Computed values

formula  case  functional  q_Hirshfeld(CH₂ group) [e]  min. Hirshfeld charge, single C atom (no C–H bond) [e]  highest Hirshfeld charge among C atoms not bonded to H [e]  Hirshfeld q_min(F) [e]  maximum Hirshfeld partial charge among the F atoms [e]  Hirshfeld spin density on the CH₂ group
gaseous (CF3)2C=CH2⁻  doublet, anion of: hexafluoroisobutene  ωB97X-D3(BJ)  -0.26  -0.28  0.16  -0.16  -0.11  0.61